Crystal	Symmetry	Functional	Result
BaCuAl	Pnma, orthorhombic	r2SCAN	avg. Bader vol. (Ba) 26.7 Å3; avg. Bader vol. (Cu) 24.5 Å3; avg. Bader vol. (Al) 21.7 Å3
SrMnAgP	P4/nmm, tetragonal	r2SCAN	principal EFG component Vzz at the Sr site -4.62 ×10²¹ V/m²; EFG asymmetry (Sr) 0.00; size of the Sr NMR quadrupolar coupling CQ 34.1 MHz; position of the highest-frequency peak in the strontium NQR spectrum 5.68 MHz; principal EFG component Vzz at the Mn site 1.80 ×10²¹ V/m²; EFG asymmetry (Mn) 0.00
PtAsO4	I4_1md, tetragonal	r2SCAN	Pt 5d PDOS per atom integrated over occupied states 7.7; centre of gravity of the occupied Pt 5d states with respect to the Fermi energy -4.75 eV; As 4s PDOS per atom integrated over occupied states 1.1; centre of gravity of the occupied As 4s states with respect to the Fermi energy -10.16 eV; As 4p PDOS per atom integrated over occupied states 1.3; centre of gravity of the occupied As 4p states with respect to the Fermi energy -7.75 eV
CuPdAsSe2	Cmc2_1, orthorhombic	r2SCAN	nearest-neighbour bond length d(Cu–Se) 2.35 Å; nearest-neighbour bond length d(As–Se) 2.42 Å; nearest-neighbour bond length d(Pd–As) 2.51 Å
Ca2ZnIn3	Cm, monoclinic	r2SCAN	plasma frequency ωp 3.67 eV; √⟨v_F²⟩ 6.24 ×10⁵ m/s; λ × ρ0 24.2 ×10⁻¹⁶ Ω m²; smallest intraband plasma frequency 3.46 eV; plasma frequency along the direction where it is highest 3.92 eV; product of resistivity and electron mean free path along the most favourable axis 22.7 ×10⁻¹⁶ Ω m²
Mg2PdAu6	C2/m, monoclinic	r2SCAN	absorptive part ε2 of the interband dielectric function averaged from 800 to 2500 nm 43
Ba3Fe2RhO9	P-3m1, trigonal	r²SCAN+U	bulk modulus B0 140 GPa
HfVCr	Imma, orthorhombic	r2SCAN	N(EF) with SOC 1.37 per eV per atom; cohesive energy including spin-orbit coupling 4.69 eV per atom
C18H30N12NiO8S6	P-1, triclinic	r²SCAN+rVV10	principal EFG component Vzz at the Ni site -17.7 ×10²¹ V/m²; EFG asymmetry (Ni) 0.39; size of the Ni NMR quadrupolar coupling CQ 69.4 MHz; position of the highest-frequency peak in the nickel NQR spectrum 35.5 MHz
GdPt4In	F-43m, cubic	r2SCAN	principal EFG component Vzz at the Gd site 0.00 ×10²¹ V/m²; principal EFG component Vzz at the In site 0.00 ×10²¹ V/m²
VCoRh2	P4/mmm	r2SCAN	reflectance at 450 nm 70 %; reflectance at 550 nm 69 %; reflectance at 633 nm 69 %; reflectance at 650 nm 68 %
YTiSn	P4/nmm, tetragonal	r2SCAN	principal EFG component Vzz at the Y site -3.06 ×10²¹ V/m²; EFG asymmetry (Y) 0.00; principal EFG component Vzz at the Ti site -0.09 ×10²¹ V/m²; EFG asymmetry (Ti) 0.00; size of the Ti NMR quadrupolar coupling CQ 0.513 MHz; position of the highest-frequency peak in the titanium NQR spectrum 0.110 MHz